First-principles data

formula, symmetry, expt., method, ΔH_f [eV/atom]
MgZr₄Co₂In₄, "P2/m, no. 10", -, r2SCAN, -0.35
Gd₃ReO₇, "Cmcm, no. 63", -, r2SCAN, -3.12
Cs2Cu(SO4)2·6H2O, P21/c, -, r²SCAN+U+rVV10, -1.39
MnWO4, P2/c, "formation enthalpy = -1305 kJ/mol, or -2.254 eV/atom (monoclinic, 298 K)", r²SCAN+U+rVV10, -2.26
KIrP, "Cmce, no. 64", -, r²SCAN+rVV10, -0.61
cadmium silicon phosphide chalcopyrite, -, formation enthalpy = -108.8 kJ/mol, r²SCAN+rVV10, -0.28
ordered W₀.₅Mo₀.₅O₂, "Cmmm, no. 65", -, r²SCAN+U, -2.11
SrCr₁₀O₁₅, "Cmce, no. 64", -, r²SCAN+U, -2.33
double perovskite Sr₂InOsO₆, -, -, r2SCAN, -2.23
Th₂Rh₃Sn₅, "Cmc2₁, no. 36", -, r2SCAN, -0.73
Hf3ZrN, Pm, -, r2SCAN, -0.83
NbCuGe, "P4/nmm, no. 129", -, r2SCAN, -0.34